{"compound": "As2S5", "space_group": "Fdd2", "system": "conduction electrons", "method": "HSE06 + SOC", "Seebeck coefficient at 300 K (doping 1e+18 per cm³) [μV/K]": -576, "Seebeck coefficient at 300 K (doping 1e+19 per cm³) [μV/K]": -379, "Seebeck coefficient at 300 K (doping 1e+20 per cm³) [μV/K]": -191, "Seebeck coefficient at 300 K (doping 1e+21 per cm³) [μV/K]": -57}
{"compound": "AgInGa4Te8", "space_group": "C2", "system": "electrons", "method": "r²SCAN + SOC", "remark": "The undoped crystal's own electrons and holes change the coefficient by 10 μV/K or more up to 10¹⁸ per cm³ at 600 K and up to 10¹⁹ at 900 K, and the second set's often at heavier doping and lower temperature too. Those values hang on the gap, and on giving electrons and holes the same relaxation time. r2SCAN usually makes a gap too narrow. HSE06 gives these bands a gap of 0.75 eV", "Seebeck coefficient at 300 K (doping 1e+18 per cm³) [μV/K]": -315, "Seebeck coefficient at 300 K (doping 1e+19 per cm³) [μV/K]": -154, "Seebeck coefficient at 300 K (doping 1e+20 per cm³) [μV/K]": -51}